DFT results

When Al2C2MoNb3 (space group P3m1, no. 156) is calculated with r²SCAN, the phonon-limited resistivity at 300 K is 20 μΩ cm.

We ran HSE on Ga2In (space group I41/amd, no. 141) and found that its volume is 22 Å³/atom.

We ran GGA-PBEsol on NaAsF6 (space group R-3) and found that its lowest optical phonon at the zone centre (negative if imaginary) is 70.41 cm⁻¹.

When Ga2CS (space group I-42d) (-1.2% biaxial strain in the (100) plane) is calculated with PET-OMAD-S (machine-learned potential), the volume is 15 Å³/atom.